A Li–vacancy defect pair (Li_Mg–V_O) in cubic magnesium oxide in Fm3̄m (charge 0, spin 1/2, about C4v symmetry, nucleus: Mg with 5 O at 2.04 to 2.12 Å, 3.12 Å from the atom with the most spin, mean of 4 alike) was studied in DFT-HSE06, where its quadrupole coupling eQVzz/h of ²⁵Mg equals 6.74 MHz, its field-gradient asymmetry η equals 0.22, its net spin on the atom (in its Voronoi cell) equals 0.130 electrons, its net s spin on the atom (in its PAW sphere) equals 0.006 electrons, its net p spin on the atom (in its PAW sphere) equals 0.007 electrons and its net d spin on the atom (in its PAW sphere) equals 0.003 electrons.